- Zr2Co2Sn [P4/mbm], (100) surface, 7.1 Å film: HSEsol (remark: doubtful: it includes the strain energy of another functional's geometry) surface energy σ 2.08 J/m²
- Al5Ni [P4/mmm], (110) facet, 9.9 Å film: r2SCAN surface energy σ 1.26 J/m²
- Zn3Cu2Au4 [C2/m], (010) facet, 7.6 Å film: r2SCAN+SOC (remark: doubtful: it includes the strain energy of another functional's geometry) surface energy σ 1.29 J/m²
- TiWN [I41md], (110) surface, 6.0 Å film: rev-vdW-DF2 (remark: doubtful: it includes the strain energy of another functional's geometry) surface energy σ 3.21 J/m²
- LaPdSn [P-62m], (10-10) surface, 6.6 Å film: HSE06 (remark: doubtful: it includes the strain energy of another functional's geometry) surface energy σ 1.13 J/m²
- ordered RuGe0.5Si0.5 [P21], (001) facet, 4.8 Å film: r2SCAN surface energy σ 2.19 J/m²
- In2Se (indium(I) selenide) [Cmcm], (001) facet, 15.0 Å film: SOGGA (remark: doubtful: it includes the strain energy of another functional's geometry) surface energy σ 0.28 J/m²
- MnB4 (manganese tetraboride) [Pnnm], (010) facet, 16.0 Å film: PET-OMat-S (machine-learned potential) surface energy σ 3.71 J/m²